r2SCAN + SOC predicts that MnFePd₆ in #123 has a MAE per unit volume of -0.097 MJ/m³ and a magnetocrystalline anisotropy energy of -0.035 meV per magnetic atom.
r2SCAN + SOC gives Fe₅Co₂ in #12 a MAE per unit volume of 0.18 MJ/m³, a magnetocrystalline anisotropy energy of 0.013 meV per magnetic atom, an anisotropy field of 0.19 T and a theoretical maximum energy product of 341 kJ/m³.
r2SCAN + SOC gives HfMn₂Pt₉ in #123 a MAE per unit volume of 0.46 MJ/m³ and a magnetocrystalline anisotropy energy of 0.26 meV per magnetic atom.
r2SCAN + SOC gives Mn₂Co in #63 a MAE per unit volume of 0.52 MJ/m³ and a magnetocrystalline anisotropy energy of 0.041 meV per magnetic atom.
r2SCAN + SOC gives Ti₂Pd₅Cu in #139 a MAE per unit volume of 0.049 MJ/m³ and a magnetocrystalline anisotropy energy of 0.018 meV per magnetic atom.
r2SCAN + SOC gives MnCr2Se6 in C2/m a MAE per unit volume of 0.076 MJ/m³ and a magnetocrystalline anisotropy energy of 0.029 meV per magnetic atom.
r2SCAN + SOC predicts that Ru2VGe in P4/mmm has a MAE per unit volume of -0.56 MJ/m³ and a magnetocrystalline anisotropy energy of -0.19 meV per magnetic atom.
r2SCAN + SOC gives Cr₂Rh₃Pt₃ in #47 a MAE per unit volume of 0.48 MJ/m³ and a magnetocrystalline anisotropy energy of 0.17 meV per magnetic atom.
r2SCAN + SOC predicts that Heusler Co₂TiAl has a MAE per unit volume of -0.58 MJ/m³ and a magnetocrystalline anisotropy energy of -0.089 meV per magnetic atom.
r2SCAN + SOC predicts that Li4MnSc3S8 in R-3m has a MAE per unit volume of 0.0030 MJ/m³ and a magnetocrystalline anisotropy energy of 0.0053 meV per magnetic atom.
r2SCAN + SOC predicts that V₃Fe₂Ga₂ in #166 has a MAE per unit volume of -0.20 MJ/m³ and a magnetocrystalline anisotropy energy of -0.023 meV per magnetic atom.
r2SCAN + SOC gives Sr3Cu2Fe2O5Se2 in I4/mmm a MAE per unit volume of -0.27 MJ/m³ and a magnetocrystalline anisotropy energy of -0.18 meV per magnetic atom.